According to r²SCAN, an O atom (bonded to 3 In and 1 Zn; 2.90 Å from the defect) at interstitial H (charge +1; as a hydroxyl; nearest metals Ga at 2.5 Å, In at 2.6 Å, In at 2.7 Å, In at 2.8 Å and In at 2.8 Å) in amorphous In-Ga-Zn oxide (In:Ga:Zn = 3:2:1) (remark: such values missed their lab check; a learned potential made the glass) has a ¹⁷O NMR quadrupolar coupling parameter C_Q of 1.05 MHz and a quadrupole asymmetry parameter η of 0.18.